Formula; Symmetry; Case; Method; Result
orthorhombic TaMoRuPt; Pmmm; -; r2SCAN+SOC; "D(E) averaged from about 0.2 eV below to about 0.2 eV above E_F 0.694 states/eV per atom; ⟨v_F⟩ 5.743 10⁵ m/s"
tetragonal BaAlAu2Zn; I-4m2; -; HSE06; D(E) averaged from about 0.2 eV below to about 0.2 eV above E_F 0.429 states/eV per atom
hexagonal PdZn5; P-62m; -; LDA; volume per atom 13.3 Å3/atom
Sr2Cu2Zn; Immm; -; LDA; "D(E) averaged from about 0.2 eV below to about 0.2 eV above E_F 0.510 states/eV per atom; direction-averaged ω_p 4.169 eV; ρ_0λ averaged over transport directions 17.23 10⁻¹⁶ Ω m²"
PbGe5SiC; Pmm2; -; BEEF-vdW; D(E) averaged from about 0.4 eV below to about 0.4 eV above E_F 0.113 states/eV per atom
cubic MnAu2Ga; Fm-3m; -; HSE06; formation energy -0.29 eV atom⁻¹
trigonal NaCaScF6; P3; -; r2SCAN; "wavenumber of the lowest-lying optical phonon at the Brillouin zone centre (negative if imaginary) 61.63 cm⁻¹; ⟨ε_∞⟩ 2.426; zero-frequency electronic refractive index (directional average) 1.558; refractive index difference n_e − n_o 0.035"
TiPtS2Se2; P-3m1; at 6 GPa; LDA; D(E) averaged from about 0.2 eV below to about 0.2 eV above E_F 0.241 states/eV per atom
trigonal NbMoSSe3; P3m1; -; HSE06+D3(BJ); "elastic modulus C33 88.39 GPa; elastic modulus C44 21.57 GPa; Poisson's ratio (Voigt–Reuss–Hill average) 0.234"
tetragonal Ti3ReNi2; P4/mmm; +3% [100] uniaxial strain, lateral dimensions fixed; MACE-MPA-0 (machine-learned potential); "strain energy 9.918 meV/atom; uniaxial stress (tension positive) 7.399 GPa"
orthorhombic La2NiSb; Amm2; -; HSE06; calculated VBM–CBM gap 0.00 eV
monoclinic Li2HgGeS2Se2; C2; -; HSE06; "calculated smallest valence-to-conduction band gap at the same k-point 2.299 eV; hole conductivity effective mass (directional harmonic mean) 0.504 mₑ"